1. Al₄O₉Sb₂ (Pbam): r2SCAN mean net atomic charge of Al from Bader analysis 2.58 e, mean net atomic charge of Sb from Bader analysis 1.99 e, mean net atomic charge of O from Bader analysis -1.59 e
2. MnSb₂Se₄ (C2/m): r²SCAN+rVV10 Bader volume averaged over Mn sites 12.5 Å3, Bader volume averaged over Sb sites 23.9 Å3, Bader volume averaged over Se sites 30.6 Å3
3. CmBO3 (Pnma): HSE06 computed band-gap energy 5.74 eV
4. CoNiSn₂ (P2/m): r2SCAN Co–Ni nearest-neighbor distance 2.61 angstrom, Co–Sn nearest-neighbor distance 2.61 angstrom, distance between nearest nickel atoms 2.61 angstrom
5. Y2InGe2 (P4/mbm): r2SCAN per-atom electron population of the occupied Y(4d) states 2.1, centroid of the occupied Y 4d PDOS (EF = 0) -2.59 eV, per-atom electron population of the occupied In(5s) states 1.2, centroid of the occupied In 5s PDOS (EF = 0) -5.74 eV, per-atom electron population of the occupied In(5p) states 2.0, centroid of the occupied In 5p PDOS (EF = 0) -3.39 eV
6. Y11Cu4In9 (Cmmm): r2SCAN PDOS(EF) of yttrium 4d orbitals per eV per atom of Y 0.90, PDOS(EF) of copper 3d orbitals per eV per atom of Cu 0.098, PDOS(EF) of indium 5s orbitals per eV per atom of In 0.029, PDOS(EF) of indium 5p orbitals per eV per atom of In 0.32
7. NpPu₃Rb₃S₈ (R3̄m): r²SCAN+rVV10 absolute difference between majority- and minority-spin VBM energies 1.85 eV, fully spin-polarised energy range at the bottom of the conduction band 0.90 eV
8. Bi₂Ca₅Sb₂ (Cmce): r²SCAN+rVV10 average volume per atom 31.0 Å3/atom